{"formula": "4H-SiC", "sg": "No. 186", "case": "Ti_Si–C_i complex, 4H, Si(k) site, q = +1, S = 1/2, approx. Cs symmetry", "xc": "DD-PBE0 on HSE06 geometries", "remark": "this charge is never the stable one", "net spin magnetization summed over all C sites [electrons]": 0.58, "net spin magnetization summed over all Si sites [electrons]": 0.13, "net spin magnetization summed over all Ti sites [electrons]": 0.28}
{"formula": "C", "sg": "Fd-3m", "case": "Fe on C's site, charge +1, spin 1/2, about D2d symmetry", "xc": "PBEsol on HSE06 geometries", "remark": "not a gapped ground state in this method", "net spin magnetization summed over all C sites [electrons]": 0.28, "net spin magnetization summed over all Fe sites [electrons]": 0.72}